First-principles data

ZnMn5Ir2 (No. 38) was studied in PBE (remark: doubtful), where its ΔHf equals -0.09 eV per atom.
Within PBEsol, HfTi3O8 (P2/m) (-0.5% biaxial strain in the (001) plane) is found to have a reciprocal of the direction-averaged inverse hole effective mass of 2.289 mₑ, an energy relative to the unstrained structure of 0.595 meV/atom and an average in-plane stress (σxx + σyy)/2 (tensile > 0) of -1.534 GPa.
Within LDA, Sb2ScAlO6 (No. 25) (remark: doubtful) is found to have a reciprocal of the direction-averaged inverse hole effective mass of 0.431 mₑ.
B2 CoTi (No. 221) was studied in revPBE, where its density of states within about 0.2 eV of the Fermi energy equals 0.847 states/eV per atom, its ⟨vF⟩ equals 3.582 10⁵ m/s, its spin polarization ratio near the Fermi energy equals 45.78 % and its largest single-site spin moment (m_max) equals 0.954 Bohr magnetons.
Cs2Ge2Cl5Br (No. 65) was studied in PBEsol, where its ΔHf equals -1.39 eV per atom.
Nb4C3Si MAX phase (+3.6% shear strain between [0001] and [1-100]) was studied in WC, where its density of states within about 0.4 eV of the Fermi energy equals 0.434 states/eV per atom.
Measurements on unstrained Fe5Si3 (P63/mcm) find a band gap of 0 eV (metallic, no gap). xifengite (Fe5Si3) (+1% biaxial strain in the (0001) plane) was studied in RPBE, where its computed electronic band gap equals 0.00 eV.
FeB2N3 (No. 155) (-1.6% biaxial strain in the (0001) plane) was studied in rev-vdW-DF2, where its ε⊥ (normal to the (0001) plane) equals 1.334 %.
Within PBEsol, BAl2P2As (No. 44) is found to have a mass density of 3.091 g cm⁻³, an average nearest-neighbour interatomic distance of 2.224 Å, a unit-cell parameter a of 3.639 Å, a lattice parameter b of 3.674 Å, a c of 16.20 Å and a B-site bond length averaged over the 4 nearest neighbours of 2.133 Å.
NbNiGe2Si2 (No. 5) (at 5 GPa) was studied in PBEsol, where its atomic volume equals 14.0 Å³ per atom.
Experimentally, unstrained Sr2MnO4 (K2NiF4 type, I4/mmm) has an ordered moment of 2.42 μB (for Mn, along c, neutron diffraction). Ruddlesden-Popper Sr2MnO4 (-2% uniaxial strain along [110]) was studied in PBEsol, where its largest single-site spin moment (m_max) equals 2.508 Bohr magnetons, its energy relative to the unstrained structure equals 3.946 meV/atom and its uniaxial stress (tension positive) equals -4.943 GPa.
Within HSE06@PBE, InAl5P2As4 (No. 25) (-1.2% biaxial strain in the (010) plane) is found to have a computed electronic band gap of 1.80 eV.
HfZr4NbN6 (Cm) (-3% biaxial strain in the (001) plane) was studied in PBEsol, where its computed electronic band gap equals 0.00 eV.
Mn6IrPd (No. 187) was studied in PW91 (remark: doubtful), where its ΔHf equals -0.11 eV per atom.
A two-dimensional crystal of InGaO2 was studied in PBE+D3(BJ) (remark: doubtful), where its electron affinity χ equals 6.49 eV.
GaB5N4P2 (No. 38) was studied in r²SCAN+D3(BJ) (remark: doubtful: it includes the strain energy of another functional's geometry), where its ΔHf equals -0.33 eV per atom.
When GaN (F-43m) is measured, the band gap is 3.3 eV (zincblende, 0 K). Within GW (G0W0@LDA), zinc-blende GaN (F-43m) is found to have a computed electronic band gap of 2.73 eV.
Within PBEsol, GeZr3O8 (No. 115) (remark: doubtful: it includes the strain energy of another functional's geometry) is found to have a ΔHf of -2.95 eV per atom.
Pb2BiNbO6 (No. 25) was studied in PBEsol (remark: doubtful), where its reciprocal of the direction-averaged inverse hole effective mass equals 1.500 mₑ.
Nb2WMoS8 (No. 25) (+3% biaxial strain in the (010) plane) was studied in rev-vdW-DF2, where its atomic volume equals 19.0 Å³ per atom.
Within PET-OMAD-S (machine-learned potential), Y2ScGaN4 (No. 166) is found to have an atomic volume of 12.2 Å³ per atom.
zinc-blende gallium bismuthide was studied in WC, where its density of states within about 0.2 eV of the Fermi energy equals 0.117 states/eV per atom.
As measured, Fe4N (Pm-3m) has a formation enthalpy of -11.1 kJ/mol (roaldite, 298.15 K). γ′-Fe4N (Pm-3m) was studied in BLYP, where its ΔHf equals -0.01 eV per atom.
Within MACE-MPA-0 (machine-learned potential), TiCu2Al (No. 123) (remark: doubtful: it relaxed to a cell whose proportions differ from the given one's by over 8%) is found to have a G_Hill of 55.79 GPa, a Young's modulus (Voigt–Reuss–Hill average) of 144.6 GPa, an elastic stiffness coefficient c11 of 185.3 GPa, an elastic stiffness coefficient c12 of 107.7 GPa, an elastic stiffness coefficient c13 of 95.91 GPa and an elastic stiffness coefficient c33 of 124.9 GPa.